According to DD-PBE0 on HSE06 geometries, the Hᵢ-Zr_La associate in hexagonal lanthana (P3̄m1) (charge +1, spin 1/2, about C1 symmetry, nucleus: La with 7 O at 2.33 to 2.94 Å and 1 H at 2.71 Å, 2.71 Å from the atom with the most spin) (remark: hardly checked against measurements for such a metal; this charge is never the stable one; the isotropic part lacks core polarization) has an isotropic HFCC for lanthanum-139 of 43.9 MHz and an anisotropic ¹³⁹La hyperfine coupling constant b (A∥ = a + 2b) of 7.12 MHz.